r²SCAN+rVV10 run on GeH3Rb(10-10) surface in R3m, no. 160 finished: surface energy = 0.15 J/m²
r²SCAN run on Os2Sc in P63/mmc, no. 194 finished: phonon-limited resistivity at 300 K along the best direction = 34.59 μΩ cm, ratio of the highest to the lowest resistivity by direction = 2.96, phonon-limited resistivity at 77 K by Ziman's formula in r2SCAN = 11.05 μΩ cm, rise of the phonon-limited resistivity with temperature at 300 K in r2SCAN = 0.353 % per K, Drude lifetime of the electrons at 300 K in r2SCAN = 4.7 fs, plasma energy in r2SCAN = 4.12 eV
r²SCAN run on Ga4Rb4Sb12SnZn6 in I-43m, no. 217 finished: formation energy = -0.33 eV per atom
r²SCAN+rVV10 run on CrCuS2 in R3m, no. 160 finished: net magnetic moment = 0.00 μB per atom
r²SCAN+U run on MnF2 in C2/m finished: formation energy = -2.93 eV per atom [expt.: MnF2 (P42/mnm): formation enthalpy = -793 kJ/mol]
r²SCAN run on Sr7Al6HfO18 in R-3 finished: shear modulus = 38 GPa, Young's modulus = 101 GPa
r²SCAN run on LiSiC2 in P-4n2 finished: volume = 15.2 Å³ per atom
r²SCAN run on Ni2SiO6 in P-31m finished: hole mass in the heaviest direction = 2.53 mₑ, holes' distance to the next band at their edge = 0.56 eV, holes' least distance to the next band, among the states near their edge = 0.17 eV, distance from the holes' edge to the other spin's = 0.00 eV
anisotropic Eliashberg theory in r²SCAN run on BeCuSi in F-43m, no. 216, spin-orbit: if heavy finished: superconducting temperature by anisotropic Eliashberg theory in r2SCAN, with any correction for spin-orbit coupling = 3.5 K
r²SCAN+rVV10, from the Fermi surface run on In3N4Zn in P-43m, no. 215 finished: mean plasma frequency = 3.17 eV
r²SCAN run on HgBe4Te2Se2 in P3m1, temperature: 300 finished: lattice thermal conductivity along c at 300 K by the Boltzmann equation in r2SCAN = 3.76 W/(m K)
r²SCAN run on Nb3W(1 1 8) surface in Cmme, no. 67 finished: work function = 4.61 eV
r²SCAN run on AlAuO2 in R-3m, no. 166, temperature: 300 finished: lattice thermal conductivity in its best direction at 300 K by the Boltzmann equation in r2SCAN = 40.49 W/(m K), mean lattice thermal conductivity with one isotope of each element at 300 K by the Boltzmann equation in r2SCAN = 38.69 W/(m K), share of the heat-carrying phonons' scattering that is by four-phonon collisions at 300 K by the Boltzmann equation in r2SCAN = 12.2 %, free path beyond which half of the heat is carried at 300 K by the Boltzmann equation in r2SCAN = 47.9 nm, lattice thermal conductivity along a at 300 K by the Boltzmann equation in r2SCAN = 40.49 W/(m K), lattice thermal conductivity along b at 300 K by the Boltzmann equation in r2SCAN = 40.49 W/(m K)
isotropic Eliashberg theory in r²SCAN run on BMo in Pnma, no. 62, spin-orbit: if heavy finished: superconducting temperature by isotropic Eliashberg theory = 12.8 K
r²SCAN run on FeGa2N3 in Pmn21 finished: net magnetic moment = 0.00 μB per atom
r²SCAN+rVV10 run on AlAsTeZn(11-20) surface in R3m, no. 160 finished: surface energy = 0.64 J/m²
r²SCAN run on Be3GeTi2(10-10) surface in P63/mmc, no. 194 finished: surface energy = 2.30 J/m²
r²SCAN with independent particles and HSE06's gap, at 589 nm run on O7Sn4Zn3 in Cmc21, no. 36 finished: birefringence at 589 nm, if that lies below the direct gap = 0.010, refractive index at 589 nm, if that lies below the direct gap = 2.32
r²SCAN+U, an upper bound run on BaFe2Nb2O12Pb3 in Pmn21, no. 31 finished: depth of the polar well = 7.0 meV per atom, barrier to reversing the polarisation = 7.0 meV per atom
r²SCAN run on C2Si(1 0 0) surface in P43212, no. 96 (remark: may be polar) finished: surface energy = 0.99 J/m²
r²SCAN+rVV10 run on InPt in Pm-3m, no. 221 finished: formation energy = -0.48 eV per atom
PBEsol run on Mg12S21Se2 in P3, no. 143 finished: calculated band gap = 2.26 eV
r²SCAN run on AuCs6ORb3 in Cmcm, no. 63, ISPIN = 1 finished: formation energy = -0.34 eV per atom
r²SCAN+rVV10 run on rhombohedral P finished: shear modulus = 69 GPa, Young's modulus = 155 GPa [expt.: P (plastic crystal phase): shear modulus = 1.8 GPa; P (white, I-43m): Young's modulus = 4.61 GPa]